Calculated properties

When a sheet of In2SeS [Cm] (1 layer) is calculated with r²SCAN+D3(BJ)-ATM, the calculated direct band gap is 2.214 eV.
We ran DFT-PBEsol on a PtNi$_2$(001) slab [Immm] (film thickness 3.9 Å) and found that its N(E) within ~0.2 eV of E$_F$ is 1.873 states/eV per atom, its degree of spin polarisation around E$_F$ is -69.04 % and its largest local magnetic moment (spin contribution) is 0.845 μ_B.